DFT results

Compound, Case, Method, Remark, Result
isolated neutral Mn–As diatomic system, "lowest electronic state found, relative to the separate atoms", scalar-relativistic PBE0, not checked against measurements, V(r = 1.2 Å) 41.77 eV; V(r = 1.3 Å) 26.42 eV; V(r = 1.4 Å) 16.39 eV; V(r = 1.5 Å) 9.875 eV; V(r = 1.6 Å) 5.716 eV; V(r = 1.8 Å) 1.154 eV
isolated neutral K–Xe diatomic system, "lowest electronic state found, relative to the separate atoms", scalar-relativistic PBE0, not checked against measurements, V(r = 2 Å) 8.695 eV; V(r = 2.2 Å) 4.744 eV; V(r = 2.4 Å) 2.561 eV; V(r = 2.6 Å) 1.376 eV; V(r = 2.8 Å) 0.743 eV; V(r = 3 Å) 0.409 eV
isolated neutral Pd–Bi diatomic system, "lowest electronic state found, relative to the separate atoms", scalar-relativistic CCSD(T), "not checked against measurements; lacks spin-orbit coupling, which matters here", V(r = 1.2 Å) 138.6 eV; V(r = 1.3 Å) 89.51 eV; V(r = 1.4 Å) 57.12 eV; V(r = 1.5 Å) 36.14 eV; V(r = 1.6 Å) 22.51 eV; V(r = 1.8 Å) 7.595 eV
isolated neutral P–Nb diatomic system, "lowest electronic state found, relative to the separate atoms", scalar-relativistic Hartree-Fock, not checked against measurements, V(r = 1.1 Å) 74.62 eV; V(r = 1.2 Å) 48.41 eV; V(r = 1.3 Å) 31.30 eV; V(r = 1.4 Å) 20.37 eV; V(r = 1.5 Å) 13.22 eV; V(r = 1.6 Å) 8.012 eV
isolated neutral Ti–Ag diatomic system, "lowest electronic state found, relative to the separate atoms", scalar-relativistic LDA, not checked against measurements, V(r = 0.6 Å) 984.9 eV; V(r = 0.7 Å) 552.0 eV; V(r = 0.8 Å) 320.8 eV; V(r = 0.9 Å) 194.6 eV; V(r = 1 Å) 121.7 eV; V(r = 1.1 Å) 77.21 eV
isolated neutral Si–Cd diatomic system, "lowest electronic state found, relative to the separate atoms", scalar-relativistic PBE0, not checked against measurements, V(r = 1.1 Å) 68.03 eV; V(r = 1.2 Å) 44.19 eV; V(r = 1.3 Å) 29.23 eV; V(r = 1.4 Å) 19.51 eV; V(r = 1.5 Å) 12.99 eV; V(r = 1.6 Å) 8.520 eV
isolated neutral Na–Se diatomic system, "lowest electronic state found, relative to the separate atoms", scalar-relativistic ωB97M-V, not checked against measurements, V(r = 0.2 Å) 7181.5 eV; V(r = 0.25 Å) 4544.9 eV; V(r = 0.3 Å) 2979.9 eV; V(r = 0.35 Å) 2022.5 eV; V(r = 0.4 Å) 1417.2 eV; V(r = 0.45 Å) 1024.9 eV
isolated neutral O–Os diatomic system, "lowest electronic state found, relative to the separate atoms", scalar-relativistic LDA, not checked against measurements, V(r = 0.5 Å) 891.1 eV; V(r = 0.6 Å) 481.1 eV; V(r = 0.7 Å) 261.0 eV
isolated neutral Kr–Cd diatomic system, "lowest electronic state found, relative to the separate atoms", scalar-relativistic Hartree-Fock, not checked against measurements, V(r = 3.5 Å) 0.167 eV
isolated neutral Si–V diatomic system, "lowest electronic state found, relative to the separate atoms", scalar-relativistic ωB97M-V, not checked against measurements, V(r = 0.45 Å) 939.1 eV; V(r = 0.5 Å) 697.7 eV; V(r = 0.6 Å) 415.3 eV; V(r = 0.7 Å) 266.5 eV; V(r = 0.8 Å) 173.3 eV; V(r = 0.9 Å) 107.9 eV
an isolated pair of neutral Ga and Xe atoms, "lowest electronic state found, relative to the separate atoms", scalar-relativistic LDA, not checked against measurements, V(r = 2.2 Å) 1.978 eV; V(r = 2.4 Å) 0.804 eV; V(r = 2.6 Å) 0.223 eV; V(r = 2.8 Å) -0.048 eV; V(r = 3 Å) -0.156 eV; V(r = 3.25 Å) -0.182 eV
isolated neutral B–Na diatomic system, "lowest electronic state found, relative to the separate atoms", scalar-relativistic MP2, not checked against measurements, V(r = 1.2 Å) 8.968 eV; V(r = 1.3 Å) 6.564 eV; V(r = 1.4 Å) 4.707 eV; V(r = 1.5 Å) 3.256 eV; V(r = 1.6 Å) 2.138 eV; V(r = 1.8 Å) 0.699 eV